Simulation summary

At the RPBE//rev-vdW-DF2 level, Ru–C₂H₅ bond cleavage in adsorbed Ru(C₂H₅), giving Ru* + C₂H₅*, on Ru(10-15) (remark: this method puts whole depositions too far uphill) shows a reaction energy (each species adsorbed separately) of 0.05 eV.